DFT results

Compound, Space group, Functional, Result
RbLuTe₂, I4/mcm, vdW-DF-C09, calculated min. direct gap 1.657 eV
BiAlS3, R3c, DFT (LDA), calculated min. direct gap 1.746 eV
AlInGa2O6, P-3m1, DFT-r2SCAN, Debye temperature derived from elastic moduli 561.4 K
NbTaCSi, R3m, DFT-PBE, electronic density of states near the Fermi level (within about 0.2 eV) 0.683 states/eV per atom